{"compound": "Co2Mn3S8", "space_group": "C2/m", "method": "r²SCAN", "electron density of states mass [m_e]": 1.4, "effective density of conduction states at 300 K [per cm³]": 4.2e+19, "distance to the next conduction band of its spin [eV]": 0.10, "hole mass [m_e]": 2.0, "hole density of states mass [m_e]": 5.1, "effective density of valence states at 300 K [per cm³]": 2.9e+20}
{"compound": "Cs2RbYCl6", "space_group": "Pmmn", "method": "r2SCAN+rVV10 shifted to the HSE06 gap", "refractive index at long wavelengths": 1.60, "electronic permittivity": 2.56, "refractive index at 589 nm": 1.62, "birefringence at long wavelengths": 0.002, "birefringence at 589 nm": 0.002, "Abbe number": 44}
{"compound": "Sc6Sb3TeSe2", "space_group": "C2/m", "method": "r²SCAN", "absorption of a small sphere in water (400 to 700 nm) [μm²/μm³]": 14, "absorption of a small sphere in water (700 to 1350 nm) [μm²/μm³]": 11}
{"compound": "In(NO3)3", "space_group": "Cc", "method": "r²SCAN", "volume [Å³/atom]": 15.1}
{"compound": "CaMg2Al2", "space_group": "I4/mmm", "method": "r²SCAN", "states at the Fermi level per eV per atom of its element (Ca 3d)": 0.44, "states at the Fermi level per eV per atom of its element (Al 3p)": 0.79}
{"compound": "Na2BaTi2Si4O14", "space_group": "Ima2", "method": "r²SCAN", "density [g/cm³]": 3.48, "experiment": "density 3.432 g/cm³ (batisite)"}
{"compound": "KTlCaCl4", "space_group": "I4mm", "method": "r2SCAN+rVV10 shifted to the HSE06 gap", "refractive index at long wavelengths": 1.72, "electronic permittivity": 2.96, "refractive index at 589 nm": 1.75, "birefringence at long wavelengths": 0.040, "birefringence at 589 nm": 0.042, "Abbe number": 31}
{"compound": "Hf2Ni9Sb", "space_group": "P4/mmm", "method": "r²SCAN", "volume [Å³/atom]": 12.6}
{"compound": "WNiRh2", "space_group": "Pmmn", "method": "r²SCAN", "remark": "metallic, and in good metals electrons carry most of the heat", "bulk over shear modulus": 2.63, "longitudinal sound speed [km/s]": 5.63, "transverse sound speed [km/s]": 2.83, "mean sound speed [km/s]": 3.18, "Debye temperature [K]": 399, "minimum lattice thermal conductivity [W/(m K)]": 1.1}
{"compound": "KNi2S2", "space_group": "I4/mmm", "method": "r²SCAN", "mean spins with what they induce (Ni) [μB]": 1.39}
{"compound": "Y2IrCu", "space_group": "Fm-3m", "method": "r²SCAN", "unscreened plasma energy of free electrons [eV]": 5.08, "lowest plasmon [eV]": 10.72, "plasmonic quality −ε1/ε2 at 633 nm": 0.21, "sunlight absorbed by an opaque piece [%]": 42, "daylight through a 10 nm film [%]": 43, "mean interband ε2 from 800 to 2500 nm": 30}
{"compound": "Na2TlSnBr6", "space_group": "R3", "method": "r2SCAN+rVV10 shifted to the HSE06 gap", "refractive index at 589 nm (across c)": 1.84, "refractive index at 589 nm (along c)": 1.83}
{"compound": "InTiS2", "space_group": "P3m1", "method": "r2SCAN+rVV10", "mean Bader charge (In) [e]": 0.38, "mean Bader charge (Ti) [e]": 1.78, "mean Bader charge (S) [e]": -1.08}
{"compound": "iron tellurate (Fe2TeO6)", "space_group": "P42/mnm", "method": "r2SCAN+U", "field gradient Vzz (Fe) [×10²¹ V/m²]": 2.21, "field gradient's asymmetry (Fe)": 0.20, "field gradient Vzz (Te) [×10²¹ V/m²]": -2.55, "field gradient's asymmetry (Te)": 0.98}
{"compound": "clinopyroxene magnesium metagermanate", "method": "r²SCAN", "elastic constant (C11) [GPa]": 230, "elastic constant (C12) [GPa]": 76.3, "elastic constant (C13) [GPa]": 74.0, "elastic constant (C22) [GPa]": 200, "elastic constant (C23) [GPa]": 91.1, "elastic constant (C33) [GPa]": 267}
{"compound": "CaSb4Te7", "space_group": "P-3m1", "method": "r2SCAN+rVV10 shifted to the HSE06 gap", "refractive index at 589 nm (across c)": 4.60, "refractive index at 589 nm (along c)": 6.79}